Computed values

the gas-phase formation of MoH(O)$_2$Br and SiH$_3$SiH$_2$Br from MoO$_2$Br$_2$ and Si$_2$H$_6$ via ligand exchange was studied in transition-state theory with Eckart tunneling on PBE0-D3(BJ)//ωB97X-D3(BJ) (remark: not checked against measurements), where its log10 k at 100 °C (high-pressure limit, k in cm³ molecule⁻¹ s⁻¹) equals -28.7, its log10 k at 200 °C (high-pressure limit, k in cm³ molecule⁻¹ s⁻¹) equals -25.7, its log10 k at 300 °C (high-pressure limit, k in cm³ molecule⁻¹ s⁻¹) equals -23.7 and its log10 k at 400 °C (high-pressure limit, k in cm³ molecule⁻¹ s⁻¹) equals -22.3.
the gas-phase formation of SiHBr$_3$ and SiH$_3$SiH$_2$Br from SiBr$_4$ and Si$_2$H$_6$ via ligand exchange was studied in transition-state theory with Eckart tunneling on ωB97M-V//ωB97X-D3(BJ) (remark: not checked against measurements), where its log10 k at 100 °C (high-pressure limit, k in cm³ molecule⁻¹ s⁻¹) equals -38.9, its log10 k at 200 °C (high-pressure limit, k in cm³ molecule⁻¹ s⁻¹) equals -33.6, its log10 k at 300 °C (high-pressure limit, k in cm³ molecule⁻¹ s⁻¹) equals -30.2 and its log10 k at 400 °C (high-pressure limit, k in cm³ molecule⁻¹ s⁻¹) equals -27.8.
the gas-phase formation of GeHCl$_3$ and AlH$_2$Cl from GeCl$_4$ and AlH$_3$ via ligand exchange was studied in transition-state theory with Eckart tunneling on PBE0-D3(BJ)//ωB97X-D3(BJ) (remark: not checked against measurements; part of the path wasn't followed, so the barrier may be higher; overstated, as the saddle lies below the reactants), where its log10 k at 100 °C (high-pressure limit, k in cm³ molecule⁻¹ s⁻¹) equals -11.3, its log10 k at 200 °C (high-pressure limit, k in cm³ molecule⁻¹ s⁻¹) equals -11.7, its log10 k at 300 °C (high-pressure limit, k in cm³ molecule⁻¹ s⁻¹) equals -11.9 and its log10 k at 400 °C (high-pressure limit, k in cm³ molecule⁻¹ s⁻¹) equals -12.0.
the protonolysis reaction Rh(CH$_2$CHCH$_2$)(CO)$_2$(g) + N$_2$H$_4$(g) → Rh(NH$_2$NH)(CO)$_2$(g) + CH$_3$CHCH$_2$(g) was studied in transition-state theory with Eckart tunneling on ωB97M-V//ωB97X-D3(BJ) (remark: this method missed its lab check on rates), where its log10 k at 100 °C (high-pressure limit, k in cm³ molecule⁻¹ s⁻¹) equals -25.7, its log10 k at 200 °C (high-pressure limit, k in cm³ molecule⁻¹ s⁻¹) equals -23.4, its log10 k at 300 °C (high-pressure limit, k in cm³ molecule⁻¹ s⁻¹) equals -21.8 and its log10 k at 400 °C (high-pressure limit, k in cm³ molecule⁻¹ s⁻¹) equals -20.7.